First-principles data

crystal & symmetry & functional & remark & energy of mixing from Ru3Co2Al5 and Rh3Co2Al5 in the P2/m structure [meV/atom] \\
\hline
Al5Co2RhRu2 & Pm & LDA & doubtful: it includes the strain energy of another functional's geometry & -17.48 \\